DFT results

Compound	Space group	Theory	E_surf [J m⁻²]
cubic Cu4 In1 Lu1(111)	F-43m	r2SCAN	1.67